Calculated properties

At the r²SCAN+rVV10 level, the ligand transfer O* + NbCl5 → O-NbCl4* + Cl*, which hands Cl to a top Si atom (originally bonded to 4 O) on a-SiO2 carrying 1.4 free OH nm⁻² (A = 1.45 nm² per surface cell) (remark: one patch of a glass that a learned potential made; the site is in a strained three-membered ring; the surface is metastable, as it has a lower form) shows a chlorine-silicon distance in the transition-state geometry, for the bond that forms of 2.73 Å, a niobium-oxygen distance in the transition-state geometry, for the bond that forms of 2.07 Å, an interatomic Nb-Cl distance in the activated complex (bond cleaved by the reaction) of 2.52 Å and a lower bound on the magnitude of the transition-state imaginary frequency of 161 cm-1.

According to r²SCAN+rVV10, the reaction SiH2Cl* → SiH2* + Cl* (decomposition of an adsorbed fragment; the group's Cl moves to a surface Si atom that is three or more bonds from its site, and its Si atom bonds to a surface Si atom that is two bonds from its site) at the two atoms of one dimer (Si-SiH2Cl and Si-Cl) on otherwise clean Si(001)-2×1 with its in-plane lattice constant strained by +3.0% (lateral cell area of 2.51 nm²) (remark: a bare dimer is flat rather than buckled in some state; on this stretched face a flat dimer may be lower) has a TS distance between the Cl and Si atoms that become bonded of 2.28 Å, a TS distance between the two Si atoms that become bonded of 3.18 Å, a R(Si-Cl) in the transition-state geometry, bond broken of 2.61 Å and a lower bound on the TS imaginary frequency of 195 cm-1.